Simulation summary

formula & symmetry & theory & polycrystalline shear modulus in the Voigt-Reuss-Hill approximation [GPa] & polycrystalline Young's modulus (Hill) [GPa] & frequency of the highest optical mode at Γ in the computed cell [cm-1] & mixing energy relative to BaMg2Bi2 and BaMg2As2 in the P-3m1 structure [meV/atom] & Poisson's ratio (Voigt–Reuss–Hill average) & longitudinal wave speed cL in a polycrystal [km s⁻¹] \\
\hline
BiMg4Ba2As3 & Cm, no. 8 & PBEsol & 30.68 & 74.89 & 285.0 & 22.20 & 0.221 & 4.238 \\